crystal; symmetry; system; theory; remark; result
columbium carbide; Fm-3m; interstitial Na (Na_i) diffusion; r2SCAN meta-GGA; "not checked against measurements; sensitive to the numerical settings"; "migration barrier in all three dimensions 1.19 eV; highest saddle-point energy along the Na diffusion path relative to bulk Na 10.54 eV; activation energy for migration as a true interstitial, with no stop on a host atom's site 0.86 eV"
hafnium(IV) carbide; Fm-3m; interstitial Mn (Mn_i) diffusion; r2SCAN meta-GGA; not checked against measurements; "migration barrier in all three dimensions 1.45 eV; highest saddle-point energy along the Mn diffusion path relative to bulk Mn 7.92 eV"
theta-Al2O3; C2/m; N migration by the vacancy mechanism, path: the lowest for long-range travel along one line, on O's site, paired with a vacancy of O, charge -1; HSE06 hybrid DFT; not checked against measurements; diffusion barrier 4.65 eV
diffusion of the pair of substitutional Ru and a vacancy on Si sites along the (112)[1-10] symmetric tilt grain boundary in C11b WSi2; -; -; r2SCAN meta-GGA; not checked against measurements; "migration barrier along [1-10] 2.32 eV; migration barrier along [11-1] 2.43 eV; minimum migration barrier over directions, relative to the bulk value 1.30 eV; migration barrier in the easiest direction minus the bulk's, plus the segregation energy -1.32 eV"
rhodium monosilicide; Pnma; interstitial In (In_i) diffusion, axes b < a < c; RPBE on r2SCAN geometries; not checked against measurements; "migration energy along [010] 1.91 eV; migration barrier in all three dimensions 1.95 eV; highest saddle-point energy along the In diffusion path relative to bulk In 5.56 eV"
Ru2Al3; I4/mmm; Mo migration by the vacancy mechanism, on Al's site, paired with a vacancy of Al; RPBE on r2SCAN geometries; "not checked against measurements; activation energies built on it missed their lab check"; "migration barrier within the (001) plane 0.94 eV; Em (3D), upper bound 3.45 eV; energy of the highest solute–vacancy exchange transition state above the lowest-energy solute–vacancy pair 0.94 eV"
Ag; Fm-3m; Bi migration by the vacancy mechanism, on Ag's site, paired with a vacancy of Ag; optB86b-vdW on r2SCAN geometries; not checked against measurements; "migration barrier in all three dimensions 0.67 eV; energy of the highest solute–vacancy exchange transition state above the lowest-energy solute–vacancy pair 0.43 eV; solute–vacancy binding energy (positive = attractive) 0.22 eV"
diffusion of the pair of substitutional As and a vacancy on Si sites along the (211) twin boundary in C11b MoSi2; -; -; r2SCAN meta-GGA; not checked against measurements; "migration barrier along [1-20] 1.50 eV; migration barrier along [21-5] 1.50 eV; minimum migration barrier over directions, relative to the bulk value 0.59 eV"
ZrC; Fm-3m; Rh migration by the vacancy mechanism, on Zr's site, paired with a vacancy of Zr; PBEsol on r2SCAN geometries; "not checked against measurements; a lower path may be missing; activation energies built on it missed their lab check"; "migration barrier in all three dimensions 6.09 eV; energy of the highest solute–vacancy exchange transition state above the lowest-energy solute–vacancy pair 5.74 eV"
molybdenum mononitride; Pnma; interstitial Zn (Zn_i) diffusion, axes b < c < a; r2SCAN meta-GGA; "not checked against measurements; the perfect host can distort, which makes this less sure"; "migration energy along [010] 1.58 eV; migration barrier within the (100) plane 1.72 eV; migration barrier in all three dimensions 1.97 eV; highest saddle-point energy along the Zn diffusion path relative to bulk Zn 9.36 eV"
elemental tantalum; Im-3m; Ir diffusing by the vacancy mechanism, on Ta's site, paired with a vacancy of Ta; RPBE on r2SCAN geometries; not checked against measurements; "migration barrier in all three dimensions 1.94 eV; energy of the highest solute–vacancy exchange transition state above the lowest-energy solute–vacancy pair 1.94 eV; solute–vacancy binding energy (positive = attractive) 0.32 eV"
titanium disilicide; Cmcm; Rh diffusing by the vacancy mechanism, on Ti's site, paired with a vacancy of Ti, axes a < c < b; RPBE on r2SCAN geometries; "not checked against measurements; activation energies built on it missed their lab check"; "migration energy along [100] 3.85 eV; upper bound on Em for in-plane migration in (010) 4.28 eV; Em (3D), upper bound 5.79 eV; energy of the highest solute–vacancy exchange transition state above the lowest-energy solute–vacancy pair 3.85 eV"
Ti2CN; I41/amd; V migration by the vacancy mechanism, an ordered alloy, on Ti's site, paired with a vacancy of Ti; r2SCAN meta-GGA; "not checked against measurements; activation energies built on it missed their lab check"; "migration barrier in all three dimensions 4.24 eV; energy of the highest solute–vacancy exchange transition state above the lowest-energy solute–vacancy pair 4.11 eV"
diffusion of the pair of substitutional C and a vacancy on N sites along the Σ5 (210)[001] symmetric tilt grain boundary in rock-salt TiN; -; -; DFT (PBEsol); not checked against measurements; "migration barrier along [001] 3.12 eV; migration barrier along [1-20] 3.48 eV; minimum migration barrier over directions, relative to the bulk value -1.30 eV; migration barrier in the easiest direction minus the bulk's, plus the segregation energy -1.33 eV"
tantalum(III) nitride; P-62m; Ti diffusing by the vacancy mechanism, on Ta's site, paired with a vacancy of Ta; optB86b-vdW on r2SCAN geometries; "not checked against measurements; activation energies built on it missed their lab check"; "migration barrier within the (001) plane 3.80 eV; Em (3D), upper bound 4.02 eV; energy of the highest solute–vacancy exchange transition state above the lowest-energy solute–vacancy pair 2.80 eV"
HfN; Fm-3m; Be migration by the interstitial mechanism; PBEsol on r2SCAN geometries; not checked against measurements; "migration barrier in all three dimensions 1.42 eV; highest saddle-point energy along the Be diffusion path relative to bulk Be 6.59 eV; relative energy of the true interstitial configuration, referenced to the most stable configuration with the atom on a host site 0.00 eV; activation energy for migration as a true interstitial, with no stop on a host atom's site 1.42 eV"
Ir; Fm-3m; Sb migration by the vacancy mechanism, on Ir's site, paired with a vacancy of Ir; PBEsol on r2SCAN geometries; not checked against measurements; "migration barrier in all three dimensions 2.83 eV; energy of the highest solute–vacancy exchange transition state above the lowest-energy solute–vacancy pair 0.80 eV; solute–vacancy binding energy (positive = attractive) 0.61 eV"
nickel disilicide; Fm-3m; Ni vacancy migration, self-diffusion; PBEsol on r2SCAN geometries; "not checked against measurements; activation energies built on it missed their lab check"; migration barrier in all three dimensions 3.22 eV
diffusion of the Ti self-interstitial along the coincidence interface of C54 TiSi2(001) with N-terminated wurtzite AlN(000-1); -; matched at 4:9 surface cells, rotated by 0.1°, AlN strained by 2.5% and 1.9%, with a the shortest axis and c the longest; r2SCAN meta-GGA; "this method missed its lab check; an idealized interface; the defect's lowest form includes an antisite, and might come apart"; "migration barrier along [110] 1.62 eV; in-plane diffusion barrier normal to [110] 1.62 eV"
platinum dialuminide; Fm-3m; Ti diffusing by the vacancy mechanism, on Al's site, paired with a vacancy of Al; PBEsol on r2SCAN geometries; "not checked against measurements; activation energies built on it missed their lab check"; "migration barrier in all three dimensions 1.10 eV; energy of the highest solute–vacancy exchange transition state above the lowest-energy solute–vacancy pair 0.98 eV"
diffusion of the pair of substitutional Mo and a vacancy on Si sites along the (011) twin boundary in MnP-type NiSi; -; -; RPBE; "not checked against measurements; a path might leave an antisite behind"; "migration barrier along [100] 1.56 eV; migration barrier along [01-1] 1.47 eV; minimum migration barrier over directions, relative to the bulk value 0.19 eV; migration barrier in the easiest direction minus the bulk's, plus the segregation energy -0.34 eV"
Ta4N3; I4/mmm; interstitial Ru (Ru_i) diffusion, vacancy-ordered rock-salt structure; RPBE on r2SCAN geometries; "not checked against measurements; a lower path may be missing"; "migration barrier within the (001) plane 2.62 eV; migration barrier in all three dimensions 3.16 eV; highest saddle-point energy along the Ru diffusion path relative to bulk Ru 8.33 eV"
Al3Ni2; P-3m1; Pt diffusing by the vacancy mechanism, on Al's site, paired with a vacancy of Al; PBEsol on r2SCAN geometries; "not checked against measurements; an upper bound; activation energies built on it missed their lab check"; "migration barrier within the (001) plane 1.50 eV; Em (3D), upper bound 2.33 eV; energy of the highest solute–vacancy exchange transition state above the lowest-energy solute–vacancy pair 1.36 eV"
diffusion of the pair of substitutional P and a vacancy on Rh sites along the Σ3 (112)[1-10] symmetric tilt grain boundary in CsCl-type RhAl; -; -; r2SCAN meta-GGA; "not checked against measurements; a path might leave an antisite behind"; "migration barrier along [1-10] 3.31 eV; migration barrier along [11-1] 3.55 eV; minimum migration barrier over directions, relative to the bulk value -0.23 eV; migration barrier in the easiest direction minus the bulk's, plus the segregation energy -2.07 eV"